DFT results

crystal	space group	case	functional	result
In4GaP2Sb3	R3m	+2% biaxial strain in the (0001) plane, other dimensions held	SevenNet-l3i5+D3(BJ) (machine-learned potential)	strain energy per atom 7.318 meV atom⁻¹; direction-averaged in-plane stress σip (positive for tension) 1.879 GPa
Ge1 Si2	I-4m2, No. 119	-3% biaxial strain in the (001) plane, other dimensions held	Tersoff (force field)	strain energy per atom 25.84 meV atom⁻¹; direction-averaged in-plane stress σip (positive for tension) -7.046 GPa
S5 Se1 Sr6	C2/m, No. 12	+2.25% biaxial strain in the (001) plane, other dimensions held	r²SCAN+D3(BJ)-ATM	strain energy per atom 10.31 meV atom⁻¹; direction-averaged in-plane stress σip (positive for tension) 2.525 GPa
Mg1 O4 Zn3	I-42m, No. 121	+1% uniaxial strain along [100]	rigid-ion Morse (force field)	strain energy per atom 0.160 meV atom⁻¹; uniaxial stress (tension positive) 0.445 GPa